{"compound": "monoclinic Mg3PtO2(BO3)2", "space_group": "C2/m, No. 12", "system": "conduction-band electrons", "method": "r²SCAN + SOC", "remark": "The electrons are so heavy that they may hop rather than move in bands, which the calculation assumes", "peak relaxation-time-normalized power factor at 300 K [×10¹⁰ W/(m K² s)]": 12, "peak relaxation-time-normalized power factor at 600 K [×10¹⁰ W/(m K² s)]": 16, "peak relaxation-time-normalized power factor at 900 K [×10¹⁰ W/(m K² s)]": 17}
{"compound": "tetragonal ordered AlSb0.5As0.5", "space_group": "I-42d, No. 122", "system": "conduction-band electrons", "method": "r²SCAN + SOC", "peak relaxation-time-normalized power factor at 300 K [×10¹⁰ W/(m K² s)]": 9.5, "peak relaxation-time-normalized power factor at 600 K [×10¹⁰ W/(m K² s)]": 27, "peak relaxation-time-normalized power factor at 900 K [×10¹⁰ W/(m K² s)]": 58}
{"compound": "cubic ordered Ga0.75Al0.25N", "space_group": "P-43m, No. 215", "system": "conduction-band electrons", "method": "r²SCAN + SOC", "peak relaxation-time-normalized power factor at 300 K [×10¹⁰ W/(m K² s)]": 1.9, "peak relaxation-time-normalized power factor at 600 K [×10¹⁰ W/(m K² s)]": 5.3, "peak relaxation-time-normalized power factor at 900 K [×10¹⁰ W/(m K² s)]": 9.5}
{"compound": "monoclinic HgCd2Se3", "space_group": "Cc, No. 9", "system": "hole transport", "method": "r²SCAN + SOC", "remark": "The undoped crystal's own electrons and holes change the coefficient by 10 μV/K or more up to 10¹⁸ per cm³ at 600 K and up to 10¹⁹ at 900 K, and the second set's often at heavier doping and lower temperature too. Those values, of which some even have their sign reversed, hang on the gap, and on giving electrons and holes the same relaxation time. r2SCAN usually makes a gap too narrow. HSE06 gives these bands a gap of 0.81 eV", "maximum PF/τ at 300 K with a Seebeck coefficient of at least 100 μV/K in magnitude [×10¹⁰ W/(m K² s)]": 6.2, "maximum PF/τ at 600 K with a Seebeck coefficient of at least 100 μV/K in magnitude [×10¹⁰ W/(m K² s)]": 25}
{"compound": "trigonal ordered InSe0.5S0.5", "space_group": "P3m1, No. 156", "system": "hole transport", "method": "HSE06 + SOC", "peak relaxation-time-normalized power factor at 300 K [×10¹⁰ W/(m K² s)]": 6.1, "peak relaxation-time-normalized power factor at 600 K [×10¹⁰ W/(m K² s)]": 16, "peak relaxation-time-normalized power factor at 900 K [×10¹⁰ W/(m K² s)]": 26}
{"compound": "rhombohedral ZnGa4As4S", "space_group": "R3m, No. 160", "system": "conduction-band electrons", "method": "r²SCAN + SOC", "peak relaxation-time-normalized power factor at 300 K [×10¹⁰ W/(m K² s)]": 7.4, "peak relaxation-time-normalized power factor at 600 K [×10¹⁰ W/(m K² s)]": 25, "peak relaxation-time-normalized power factor at 900 K [×10¹⁰ W/(m K² s)]": 53}
{"compound": "monoclinic YAl3N4", "space_group": "Cm, No. 8", "system": "hole transport", "method": "r²SCAN + SOC", "peak relaxation-time-normalized power factor at 300 K [×10¹⁰ W/(m K² s)]": 11, "peak relaxation-time-normalized power factor at 600 K [×10¹⁰ W/(m K² s)]": 19, "peak relaxation-time-normalized power factor at 900 K [×10¹⁰ W/(m K² s)]": 25}
{"compound": "orthorhombic SiS2", "space_group": "Ibam", "system": "electrons", "method": "HSE06 + SOC", "peak relaxation-time-normalized power factor at 300 K [×10¹⁰ W/(m K² s)]": 7.9, "peak relaxation-time-normalized power factor at 600 K [×10¹⁰ W/(m K² s)]": 20, "peak relaxation-time-normalized power factor at 900 K [×10¹⁰ W/(m K² s)]": 33}
{"compound": "monoclinic Cu2CdSnTeSe3", "space_group": "Cm, No. 8", "system": "conduction-band electrons", "method": "r²SCAN + SOC", "remark": "The undoped crystal's own electrons and holes change the coefficient by 10 μV/K or more up to 10¹⁸ per cm³ at 300 K, up to 10¹⁹ at 600 K and up to 10¹⁹ at 900 K, and the second set's often at heavier doping and lower temperature too. Those values hang on the gap, and on giving electrons and holes the same relaxation time. r2SCAN usually makes a gap too narrow. HSE06 gives these bands a gap of 0.53 eV", "peak relaxation-time-normalized power factor at 300 K [×10¹⁰ W/(m K² s)]": 2.5, "peak relaxation-time-normalized power factor at 600 K [×10¹⁰ W/(m K² s)]": 8.8, "peak relaxation-time-normalized power factor at 900 K [×10¹⁰ W/(m K² s)]": 17}
{"compound": "trigonal IrSF", "space_group": "P3m1, No. 156", "system": "conduction-band electrons", "method": "r²SCAN + SOC", "remark": "The undoped crystal's own electrons and holes change the coefficient by 10 μV/K or more up to 10¹⁸ per cm³ at 900 K, and the second set's often at heavier doping and lower temperature too. Those values hang on the gap, and on giving electrons and holes the same relaxation time. r2SCAN usually makes a gap too narrow. HSE06 gives these bands a gap of 1.90 eV", "peak relaxation-time-normalized power factor at 300 K [×10¹⁰ W/(m K² s)]": 29, "peak relaxation-time-normalized power factor at 600 K [×10¹⁰ W/(m K² s)]": 55, "peak relaxation-time-normalized power factor at 900 K [×10¹⁰ W/(m K² s)]": 69}
{"compound": "rhombohedral CoAuSe2", "space_group": "R-3m, No. 166", "system": "hole transport", "method": "HSE06 + SOC", "maximum PF/τ at 300 K with a Seebeck coefficient of at least 100 μV/K in magnitude [×10¹⁰ W/(m K² s)]": 2.5, "maximum PF/τ at 600 K with a Seebeck coefficient of at least 100 μV/K in magnitude [×10¹⁰ W/(m K² s)]": 7.0, "maximum PF/τ at 900 K with a Seebeck coefficient of at least 100 μV/K in magnitude [×10¹⁰ W/(m K² s)]": 16}
{"compound": "orthorhombic TaNiP", "space_group": "Pnma, No. 62", "system": "conduction-band electrons", "method": "HSE06 + SOC", "peak relaxation-time-normalized power factor at 300 K [×10¹⁰ W/(m K² s)]": 17, "peak relaxation-time-normalized power factor at 600 K [×10¹⁰ W/(m K² s)]": 49, "peak relaxation-time-normalized power factor at 900 K [×10¹⁰ W/(m K² s)]": 55}